Computed values

* wurtzite ZnO with Mg on 66.7% of the cation sites, stress-free, one quasi-random Mg32Zn16O48 cell, single domain: r²SCAN (remark: not checked against measurements) elastic constant C11 205 GPa, elastic constant C12 111 GPa, elastic constant C13 100 GPa, elastic constant C33 167 GPa, elastic constant C44 52 GPa
* RuAl (Pm-3m), in shear on (112) along [11-1], other stresses relaxed: RPBE true shear stress (at 1.4% shear strain) 1.25 GPa, true shear stress (at 3.5% shear strain) 3.17 GPa, true shear stress (at 7% shear strain) 6.44 GPa, true shear stress (at 10.5% shear strain) 9.75 GPa, true shear stress (at 14% shear strain) 12.8 GPa, true shear stress (at 17.5% shear strain) 15.5 GPa
* elementary step Hf(NH2)I* → Hf(NH)I* + H* at the Hf/N-terminated (100) surface of HfN: rev-vdW-DF2 (remark: this method missed its lab check; the program warned about an electronic state; the barrier may be too low, as DFT didn't follow the whole path) activation barrier from the adsorbed reactant 0.78 eV
* hybrid organosilica glass (SiCOH) with CH2 substituted for one in four bridging oxygens (simulation cell Si32C16O48H32), one H2O molecule, at one cell's bottleneck, in a ring of 8 Si, 2 C and 6 O atoms, centred 1.51 Å from the nearest atom of the undisturbed glass, closest contact H to O 1.78 Å: r²SCAN+rVV10 (remark: not checked against measurements; the glass is a bond-switching model) barrier to permeation (highest point of the easiest path through the glass, relative to the free gas) 0.00 eV, barrier to diffusion (highest point of the easiest path through the glass, relative to the lowest site) 0.53 eV, zero-point correction to the barrier to permeation 0.08 eV
* amorphous In-Ga oxide (In:Ga = 1:5), O atom (bonded to 3 Ga; 3.46 Å from the defect) at an O vacancy (charge +2; the missing O was bonded to 3 Ga; nearest metals Ga at 2.0 Å, Ga at 2.2 Å, Ga at 2.3 Å, Ga at 3.2 Å and Ga at 3.9 Å): LAK on r²SCAN geometries (remark: such values missed their lab check; a learned potential made the glass) quadrupole coupling C_Q of ¹⁷O -4.48 MHz
* β-Si3N4(0001) surface with 6.0 NH2/nm² and 6.0 NH/nm², reaction N-AlEt2* + NH3 → N-AlEt(NH2)* + C2H6 (co-reactant's ligand exchange; following N-H* + AlEt3 → N-AlEt2* + C2H6; the grafted Al is bonded to one N and two NH2 of the surface), 1.50 nm² cell: transition-state theory on ωB97M-V//r²SCAN+rVV10 (remark: r2SCAN+rVV10 missed its lab check on barriers; a higher saddle may lie on the way; a lower path may exist) log10 of the rate constant of crossing the barrier in s⁻¹ (from the adsorbed state, 300 °C) -3.3, log10 of the rate constant of crossing the barrier in s⁻¹ (from the adsorbed state, 400 °C) -1.0
* otherwise H-covered Ge(110), reaction SiH2CH3* → SiH* + CH4(g) (elimination from an adsorbed fragment; the group's CH3 leaves with one of its own H atoms) at two bonded surface atoms (Ge-SiH2CH3 and Ge-H), 1.36 nm² cell: r²SCAN+rVV10 zero-point correction to the activation barrier (from the start of the path) -0.07 eV, zero-point correction to the reaction energy (to the separated products) -0.02 eV
* native-oxide model for ruthenium consisting of a disordered RuO2 layer on Ru(0001) with 3.8 OH per square nanometre, reaction OH* + aniline → NHPh* + H2O, 1.57 nm² cell, gas at 10 Pa: transition-state theory on optB88-vdW//r²SCAN+rVV10 (remark: r2SCAN+rVV10 missed its lab check on sticking probabilities; a lower path may exist; its electronic state is in doubt; no saddle was found; one patch of a glass that a learned potential made) log10 of the net rate per site in s⁻¹, ignoring competing reactions (150 °C) -2.5, log10 of the net rate per site in s⁻¹, ignoring competing reactions (250 °C) 1.2, log10 of the net rate per site in s⁻¹, ignoring competing reactions (350 °C) 2.9, log10 of the net rate per site in s⁻¹, ignoring competing reactions (450 °C) 3.0
* NH2NH on acac-precovered Rh(111) (1.3 acac/nm²), 1.57 nm² cell, acac: acetylacetonate: r²SCAN+rVV10//rev-vdW-DF2 (remark: the same calculation in rev-vdW-DF2 missed its lab check on clean surfaces; the slab's lower magnetic state isn't used) formation energy (against NH3(g) and H2(g)) 0.37 eV
* solid Au(C11H20N2)(Me) (C11H20N2 has SMILES CC(C)(C)n1[c-][n+](C(C)(C)C)cc1), molecular crystal, space group P21/c, 8 formula units per primitive cell: r²SCAN-D4//rev-vdW-DF2 (remark: the same calculation in rev-vdW-DF2 missed its lab check on differences between like compounds) static sublimation energy (no vibrations) 110.4 kJ/mol, sublimation enthalpy at 298 K (estimated as the static energy minus 2RT) 105.4 kJ/mol, D4 dispersion part of the static sublimation energy 64.8 kJ/mol
* gaseous RuFCl3, name: trichlorofluororuthenium: ωB97M-V//ωB97X-D3(BJ) (remark: a ground state's spin is unsure) Ru 4d share of the orbital emptied by vertical ionization 56 %, Cl 3p share of the orbital emptied by vertical ionization 38 %, F 2p share of the orbital emptied by vertical ionization 5 %, root-mean-square radius of the orbital emptied by vertical ionization 1.7 Å
* SiC (carborundum) (P6_3mc), double Shockley stacking fault (6,2) on (0001), 4H polytype, Zhdanov numbers counted towards the Si face, under 3% compressive strain along the plane's normal, counting the work against that constant stress: LDA on r²SCAN geometries (remark: not checked against measurements) fault energy -0.9 mJ/m²
* HF2⁻-induced splitting of the Ge–N bond in the oxidized germanium nitride surface model Ge(OH)3-NH2 under aqueous conditions, 3 further explicit waters, etchant at 1 mol/L, associative path: ωB97M-V/SMD//B3LYP-D4 (remark: this method missed its lab check) gas-phase electronic part of the Gibbs energy barrier at 25 °C 9.2 kJ/mol, continuum solvation part of the Gibbs energy barrier at 25 °C -63.1 kJ/mol, zero-point part of the Gibbs energy barrier at 25 °C 23.5 kJ/mol, thermal enthalpy part of the Gibbs energy barrier at 25 °C -5.0 kJ/mol, entropic (-TΔS) part of the Gibbs energy barrier at 25 °C 62.6 kJ/mol
* isolated neutral K–Se atom pair, lowest electronic state found, classical scattering by the repulsive part of the potential, by centre-of-mass energy: scalar-relativistic ωB97M-V (remark: not checked against measurements) momentum-transfer cross section (at 100 eV) 4.03 Å², momentum-transfer cross section (at 300 eV) 2.36 Å², momentum-transfer cross section (at 1000 eV) 1.14 Å², momentum-transfer cross section (at 3000 eV) 0.555 Å²
* bare Co(0001), reaction Mo(C6H6)2 → C12H11Mo* + H* (by C-H scission), 0.84 nm² cell: RPBE//r²SCAN+rVV10 (remark: r2SCAN+rVV10 missed its lab check on barriers; a higher saddle may lie on the way; a structure isn't fully relaxed; crowded by its periodic images) transition-state energy (relative to the separated reactants) 1.68 eV
* gaseous ZrCl2(NH2)⁻, anion of: amidodichlorozirconium: ωB97M-V//ωB97X-D3(BJ) ground-state spin multiplicity 1
* gas-phase ligand-exchange reaction BBr3 + Si2H6 → BHBr2 + SiH3SiH2Br: transition-state theory with Eckart tunneling on PBE0-D3(BJ)//ωB97X-D3(BJ) (remark: not checked against measurements) log10 of the rate constant in cm³ molecule⁻¹ s⁻¹ (100 °C, high-pressure limit) -23.5, log10 of the rate constant in cm³ molecule⁻¹ s⁻¹ (200 °C, high-pressure limit) -21.6, log10 of the rate constant in cm³ molecule⁻¹ s⁻¹ (300 °C, high-pressure limit) -20.3, log10 of the rate constant in cm³ molecule⁻¹ s⁻¹ (400 °C, high-pressure limit) -19.4
* amorphous Si2N2O with 1.7 NH2, 3.4 OH and 3.4 NH per nm², band of the O-H stretch of OH bonded to Si (the lower in wavenumber of 2 such; one mode per cell), 1.2 nm² cell: GGA-PBEsol (remark: not checked against measurements; one small patch, and a learned potential made the glass; rough, from few k-points) infrared intensity (per cell, summed over both in-plane directions) 590 km/mol
* S segregated to the coincidence interface between Cu(111) and N-terminated wurtzite AlN(000-1), one solute atom per 0.72 nm², matched at 13:9 surface cells, rotated by 13.9°, AlN strained by -2.2% and -2.2%: GGA-PBEsol (remark: the same calculation in r2SCAN missed its lab check; an idealized interface, with no sites tried inside the AlN; the fracture surfaces are metastable; the conductor would break within itself first; includes a transfer of charge that parted faces wouldn't have) Rice-Wang change in the work of separation per solute atom (negative if embrittling) (solute on the AlN fracture surface) -3.09 eV
* hydroxylated α-Al2O3(0001) (15.3 bridging OH/nm²), surface O atom (bonded to H and 2 Al, and to Ti of the adsorbate; donating 2 H bonds to O; level with the adsorbate-free surface's top heavy atom; O-Al 1.86 to 2.02 Å, O-adsorbate Ti 2.20 Å) beside the adsorbed product of the step O-H* + TiCl4 → O-TiCl3* + HCl, coverage 0.73 per nm²: PBEsol ΔSCF on r²SCAN+rVV10 geometries (remark: its lab check passed, but had no case like this; the product may have lower forms) core-level O 1s binding energy (from the vacuum level of the adsorbate-free surface, calibrated to one measured line) 535.80 eV, core-level O 1s binding-energy shift (relative to the substrate's own line) 1.46 eV
* step in which adsorbed CHCHC(C)O and adsorbed O react to give adsorbed CCHC(C)O and adsorbed OH on Mo(321): harmonic transition-state theory on RPBE//rev-vdW-DF2 log10 of the forward rate constant in s⁻¹ (200 °C, per site at unit coverages) 0.5, log10 of the forward rate constant in s⁻¹ (300 °C, per site at unit coverages) 2.7, log10 of the forward rate constant in s⁻¹ (400 °C, per site at unit coverages) 4.3, log10 of the backward rate constant in s⁻¹ (300 °C, per site at unit coverages) 5.0
* MgO (magnesium monoxide) (Fm-3m), N substitutional on O (N_O), charge +1, spin 1, about D3d symmetry, nucleus: O with 6 Mg at 2.09 to 2.11 Å, 5.94 Å from the atom with the most spin, mean of 6 alike: HSE06 principal ¹⁷O hyperfine value (smallest in size) 0.10 MHz, principal ¹⁷O hyperfine value (middle in size) 0.13 MHz, principal ¹⁷O hyperfine value (largest in size) -0.75 MHz, core-polarization part of the isotropic ¹⁷O hyperfine coupling 0.20 MHz
* the aqueous equilibrium [SnCl2(OH)4]²⁻ + Cl⁻ + H⁺ ⇌ [SnCl3(OH)3]²⁻ + H2O: DLPNO-CCSD(T)/CBS//B3LYP-D4 plus ωB97M-V/SMD solvation with no outer waters and a literature proton hydration energy (remark: not checked against measurements, and ωB97M-V/SMD's mean absolute error on binding constants is 8.1 log units) log10 of the equilibrium constant at 25 °C 12.9
* the gas-phase dissociative ionization e⁻ + HfH2Cl2 → HfHCl2⁺ + H + 2 e⁻: PBE0-D3(BJ)//ωB97X-D3(BJ) (remark: not checked against measurements) thermochemical threshold energy at 0 K 10.72 eV